DFT results

compound & symmetry & method & result \\
\hline
Rb2NaBiF6 & Fm-3m & HSEsol & calculated band gap 6.3 eV \\
CeZrCSe & P63mc & DFT-PBE & volume 19 Å³/atom \\
Cd$_{3}$MnSe$_{4}$ & P-43m & r2SCAN+rVV10 & density 5.35 g/cm³; energy above competing phases 12 meV/atom; cohesive energy 3.05 eV/atom \\
La$_{4}$ThP$_{3}$S$_{2}$ & I4/mmm & DFT-PBEsol & rise of pressure for each kelvin at fixed volume and 300 K by PBEsol 2.09 MPa/K \\
CuNbO$_{3}$ & C2/m & DFT-r2SCAN & energy above competing phases 32 meV/atom \\
Ti$_{6}$O & P-31c & DFT-PBE & net moment 0.0 μB/atom \\
OsO$_{2}$F & C2 & r2SCAN+rVV10 & largest altermagnetic splitting 0.50 eV; mean altermagnetic splitting 0.131 eV; lead of the best altermagnetic order over the best other 42.7 meV per magnetic atom \\
Ba$_{2}$CuOsO$_{6}$ & I4/mmm & DFT-r2SCAN & density 7.78 g/cm³; energy above competing phases 9 meV/atom; cohesive energy 5.26 eV/atom; states at Fermi level 0.60 per eV per atom \\